First-principles data

crystal, space group, method, volume [Å³/atom]
Fr2AmF8, I4/mmm, r²SCAN, 26.5
PPtSi, "P2₁, monoclinic", r²SCAN, 16.2
AlGaY, "Pnma, orthorhombic", r²SCAN, 20.5
O₈Ra₃Tc₂, "R-3m, rhombohedral", r²SCAN, 17.9
Li2BaGeSeS3, Cm, r²SCAN, 23.4
Al₂Cu₂HfMgPd₂, "P-4m2, tetragonal", r²SCAN, 15.1
Bi₃Cl₂KO₄, "Amm2, orthorhombic", r²SCAN, 19.7
MnI3, C2/m, r2SCAN+U+rVV10, 34.5
Ti2CoB2, P4/mbm, r²SCAN, 10.4
Au₂ScZn₄, "P4₂/mnm, tetragonal", r²SCAN, 16.8
Ce₃K₃Se₈Sn, "R-3m, rhombohedral", r2SCAN+rVV10, 32.0
Tl3Mn2SnF9, P-3m1, r2SCAN+U, 16.8